Calculations on SrPb3S4 [R-3m] with an optimally tuned hybrid (PBE-based, with a spin-orbit correction) yield a calculated direct–fundamental bandgap difference (optimally tuned hybrid functional) of 0.00 eV.
With r2SCAN+rVV10, we obtain for zinc beryllium telluride (ZnBe2Te3) [Imm2] a net spin moment of 0.0 Bohr magnetons per atom.
Calculations on the (110) surface of Mg2Zn11 [Pm-3] with DFT (r2SCAN) yield a γ_surf of 1.0 J/m².
Calculations on MgRuSb [F-43m] with r2SCAN+rVV10 yield a G of 36 GPa and an E-modulus of 98 GPa.